BiScV2O8 (P-3m1); r2SCAN; in-plane (ab) electron effective mass: 1.2 m0; electron effective mass me* along the c direction: 32 m0
NiSeO4 (C2/c); r2SCAN+U; conduction-band effective mass at 7° from [10−1]: 5.1 m0; electron effective mass along b: 5.8 m0; conduction-band effective mass at 3° from [101]: 8.8 m0
Li4ScPu3Se8 (R-3m); r2SCAN; in-plane (ab) electron effective mass: 5.0 m0; electron effective mass me* along the c direction: 28 m0
C12H14O6 (P21/c); r2SCAN+rVV10; electron effective mass at 4° from the c axis: 0.98 m0; effective mass of conduction electrons along a direction inclined 4° to the reciprocal lattice vector a*: 28 m0
Hf2Pt2SnGe (Pm); r2SCAN; electron effective mass along b: 0.86 m0; conduction-band effective mass at 3° from [10−1]: 0.88 m0; conduction-band effective mass at 3° from [101]: 0.91 m0
LaCuTa2O7Cl (P4/mmm); r2SCAN; in-plane (ab) electron effective mass: 3.0 m0; electron effective mass me* along the c direction: 4.1 m0
CaMnF5 (C2/c); r2SCAN+U; electron effective mass along b: 2.7 m0; conduction-band effective mass at 13° from [101]: 42 m0
Na3NdTm2Te6 (C2/m); r2SCAN+rVV10; electron effective mass along a: 0.40 m0; electron effective mass along b: 0.40 m0; effective mass of electrons along the ab-plane normal: 0.63 m0
La2CrO5 (Pnma); r2SCAN+U; electron effective mass along b: 9.7 m0; electron effective mass me* along the c direction: 15 m0
Al2Si2O7 (C2/m); r2SCAN; effective mass of conduction electrons along a direction inclined 8° to the reciprocal lattice vector a*: 0.41 m0; electron effective mass along b: 0.44 m0; electron effective mass at 8° from the c axis: 0.46 m0
Gd2W2O7 (I41/a); r2SCAN+U; in-plane (ab) electron effective mass: 1.5 m0; electron effective mass me* along the c direction: 2.3 m0
CuC4ONH7Cl (C2/m); r2SCAN+rVV10; electron effective mass at 9° from the normal to the ab plane: 2.5 m0; electron effective mass along b: 3.4 m0; electron m* at 9° relative to the a axis: 11 m0
Ba6AsN2Br3 (C2/m); r2SCAN+rVV10; conduction-band effective mass at 13° from [10−1]: 0.59 m0; conduction-band effective mass at 7° from [101]: 0.71 m0; electron effective mass along b: 0.83 m0
CoCr2GeO6 (R3); r2SCAN+U; in-plane (ab) electron effective mass: 1.9 m0; electron effective mass me* along the c direction: 3.0 m0
LiN3·H2O (P63/mcm); r2SCAN; in-plane (ab) electron effective mass: 1.1 m0; electron effective mass me* along the c direction: 1.3 m0
Rb2PbTeS (P21/m); r2SCAN+rVV10; electron effective mass along b: 0.16 m0; conduction-band effective mass at 4° from [101]: 1.8 m0; conduction-band effective mass at 9° from [10−1]: 5.9 m0
Pb2HgF6 (Immm); r2SCAN; electron effective mass along a: 0.91 m0; electron effective mass along b: 1.6 m0; electron effective mass me* along the c direction: 1.6 m0
SnAs2Se4 (R-3m); r2SCAN+rVV10; in-plane (ab) electron effective mass: 0.13 m0; electron effective mass me* along the c direction: 0.90 m0
Rb3Pm2TmTe6 (C2/m); r2SCAN+rVV10; electron effective mass along a: 0.43 m0; electron effective mass along b: 0.43 m0; effective mass of electrons along the ab-plane normal: 0.73 m0
MgVF4 (Cmmm); r2SCAN+U; electron effective mass me* along the c direction: 0.53 m0; electron effective mass along a: 0.55 m0; electron effective mass along b: 0.58 m0
CaSeO4 (Cmcm); r2SCAN; electron effective mass me* along the c direction: 0.58 m0; electron effective mass along b: 0.59 m0; electron effective mass along a: 0.68 m0
CsCuS4 (P212121); r2SCAN+rVV10; electron effective mass along a: 0.73 m0; electron effective mass along b: 23 m0
Cs3Ca2PaO6 (C2/m); r2SCAN; electron effective mass along a: 0.43 m0; electron effective mass along b: 0.48 m0; effective mass of electrons along the ab-plane normal: 4.0 m0
SrGaNpO6 (P-31c); r2SCAN; in-plane (ab) electron effective mass: 46 m0